Computed values

[r2SCAN+rVV10] KI2O5F (No. 7): energy above the lowest-energy combination of other phases = 26 meV atom⁻¹
[DFT-r2SCAN] cesium indium fluoride Cs2InF5 (No. 65): energy above the lowest-energy combination of other phases = 38 meV atom⁻¹
[DFT-r2SCAN] intermetallic BaPd2Zn2 (No. 139): energy above the lowest-energy combination of other phases = 58 meV atom⁻¹, N(EF) = 0.34 per eV per atom
[DFT-r2SCAN] Rh2BH (No. 194): energy above the lowest-energy combination of other phases = 39 meV atom⁻¹, N(EF) = 0.60 per eV per atom
[DFT-r2SCAN] NaCaTi2VSiO10 (No. 5): energy above the lowest-energy combination of other phases = 6 meV atom⁻¹
[DFT-r2SCAN] K2NaB3O6 (No. 15): energy above the lowest-energy combination of other phases = 12 meV atom⁻¹
[r2SCAN+D4] gallium selenide GaSe (No. 164): energy above the lowest-energy combination of other phases = 5 meV atom⁻¹
[r2SCAN+rVV10] Zr2HS3Cl3 (No. 8): energy above the lowest-energy combination of other phases = 50 meV atom⁻¹
[DFT-r2SCAN] zinc aluminum arsenide ZnAl2As4 (No. 4): energy above the lowest-energy combination of other phases = 35 meV atom⁻¹
[r2SCAN+rVV10] SbI3 (No. 12): energy above the lowest-energy combination of other phases = 26 meV atom⁻¹
[DFT-r2SCAN] calcium yttrium selenide CaYSe2 (No. 166): energy above the lowest-energy combination of other phases = 17 meV atom⁻¹, N(EF) = 0.37 per eV per atom
[DFT-r2SCAN] CaRhGeH (No. 129): energy above the lowest-energy combination of other phases = 25 meV atom⁻¹, N(EF) = 0.19 per eV per atom
[DFT-r2SCAN] Si3P2 (No. 74): energy above the lowest-energy combination of other phases = 44 meV atom⁻¹
[r2SCAN+D4] SbOCl (P21/m): energy above the lowest-energy combination of other phases = 22 meV atom⁻¹
[DFT-r2SCAN] A15 Nb3In: energy above the lowest-energy combination of other phases = 33 meV atom⁻¹, N(EF) = 1.62 per eV per atom
[DFT-r2SCAN] intermetallic LaNiSn (No. 187): energy above the lowest-energy combination of other phases = 46 meV atom⁻¹, N(EF) = 0.78 per eV per atom